First-principles data

When Ga2SiS (I-42d) is calculated with a search for surface states (r2SCAN+rVV10) (remark: may differ on a face or cut of like energy), the calculated semilocal surface band gap is 1.20 eV.
We ran a search for surface states (r2SCAN) on ordered inverse spinel zinc orthotitanate (remark: may differ on a face or cut of like energy) and found that its calculated semilocal surface band gap is 2.59 eV.
When Mg2AsN3 (Cmc21) is calculated with a search for surface states (r2SCAN) (remark: may differ on a face or cut of like energy), the calculated semilocal surface band gap is 2.85 eV.
We ran a search for surface states (r2SCAN+rVV10) on AgCuIn2Te2Se2 (C2) (remark: may differ on a face or cut of like energy) and found that its calculated semilocal surface band gap is 0.23 eV.
We ran a search for surface states (r2SCAN+rVV10) on Cu2ZnSiTe2Se2 (C2) (remark: may differ on a face or cut of like energy) and found that its calculated semilocal surface band gap is 0.75 eV.
When BaGaN (C2/m) is calculated with a search for surface states (r2SCAN, from the crystal's gap and with no slab) (remark: with no slab calculated), the calculated semilocal surface band gap is 0.00 eV.
When Ba2PbUO6 (Fm-3m) is calculated with a search for surface states (r2SCAN+rVV10), the calculated semilocal surface band gap is 0.97 eV.
We ran a search for surface states (r2SCAN) on Be2PN3 (Cmc21) and found that its calculated semilocal surface band gap is 5.20 eV.
When B6P (boron subphosphide) (R-3m) is calculated with a search for surface states (r2SCAN) (remark: may differ on a face or cut of like energy), the calculated semilocal surface band gap is 1.47 eV.